1. bare cubic TaN(100), distorted, Ta atom (bonded to 5 N, and to N of the surface) of intact adsorbed Ta(NMe2)5, coverage 0.65 per nm²: r2SCAN ΔSCF on r2SCAN+rVV10 geometries (remark: not checked against measurements; the thin slab distorts; the surface is metastable, as it has a lower form; partly dissociated, with a bond stretched by over 18%; the slab is probably too thin, so it may be 0.4 eV off; less sure for a transition metal in a compound) core-level Ta 4f7/2 binding-energy shift (relative to Ta bonded to 5 N in gaseous Ta(NMe2)5, after adding the adsorbate-free surface's work function) -1.53 eV, initial-state part of the Ta 4f7/2 shift (relative to Ta bonded to 5 N in gaseous Ta(NMe2)5, after adding the adsorbate-free surface's work function) 1.20 eV, final-state (screening) part of the Ta 4f7/2 shift (relative to Ta bonded to 5 N in gaseous Ta(NMe2)5, after adding the adsorbate-free surface's work function) -2.73 eV